[r2SCAN meta-GGA] In2Al9GeAs2Sb10 [Pm], close pair: shortest Ge···Ge pair distance d_min = 4.378 Å
[r2SCAN meta-GGA] triclinic Rb₆In₅GeAs₆ [No. 2], intermediate pair configuration: shortest Ge···Ge pair distance d_min = 3.432 Å
[r2SCAN meta-GGA] monoclinic Hf₆Ta₄Ga₅Ge [No. 12], pair in the close arrangement: shortest Ge···Ge pair distance d_min = 3.235 Å
[HSE06 hybrid DFT] triclinic K₆Pt₃Ge₂C₁₆N₁₈ [No. 1], two solute atoms far from each other: shortest Ge···Ge pair distance d_min = 3.182 Å
[r2SCAN meta-GGA] orthorhombic Ca₂La₂Ag₈Si₇Ge [No. 74], two solute atoms far from each other: shortest Ge···Ge pair distance d_min = 4.875 Å
[r2SCAN meta-GGA] triclinic Mg₄B₁₅Ge [No. 1], pair in the close arrangement: shortest Ge···Ge pair distance d_min = 2.395 Å
[r2SCAN meta-GGA] triclinic Al₁₂GeP₇As₂Sb₂ [No. 1], two solute atoms far from each other: shortest Ge···Ge pair distance d_min = 6.814 Å
[r2SCAN meta-GGA] monoclinic Mg₈C₈GeN₁₅ [No. 12], two solute atoms far from each other: shortest Ge···Ge pair distance d_min = 5.088 Å
[r2SCAN meta-GGA] monoclinic Ca₂Co₄Ga₅Ge [No. 8], intermediate pair configuration: shortest Ge···Ge pair distance d_min = 3.659 Å